First-principles data

| Compound | Symmetry | System | Functional | Surface formation energy [J/m²] |
|---|---|---|---|---|
| orthorhombic KCNS(010) surface | - | 16.4 Å film | MACE-MPA-0 (machine-learned potential) | 0.20 |
| tetragonal HfO₂(100) surface | - | 3.6 Å film | DFT-LDA | 1.20 |
| IrCS₄(010) surface | P2₁/c, monoclinic | 5.7 Å film | SevenNet-l3i5 (machine-learned potential) | 0.35 |
| Al₂GeSiO₇(010) surface | Cm, monoclinic | 11.8 Å film | rigid-ion Morse (force field) | 2.48 |